DFT results

formula & symmetry & case & observed & method & result \\
\hline
monoclinic Ir2PtRuSi4 & Pm, #6 & - & - & rSCAN & mean density of states in a window of roughly ±0.2 eV centred on EF 0.309 states/eV per atom \\
AlN & P-6m2 & - & AlN (P63mc): shear modulus 131 GPa (ceramic, average over several tests, plate impact tests); AlN (phase not stated): Young's modulus 310 GPa (ceramic, liquid-phase sintered) & rev-vdW-DF2 & shear modulus (VRH average) 49.16 GPa; Hill-averaged Young's modulus 127.3 GPa; C11 402.7 GPa; C12 274.6 GPa; C13 31.83 GPa \\
PbHF & F-43m & - & - & PBEsol & calculated Eg 0.00 eV \\
triclinic NaAuO2 & P-1, #2 & in the NaMnO2 lattice & - & r2SCAN & directionally averaged hole effective mass (harmonic mean) 2.134 m0 \\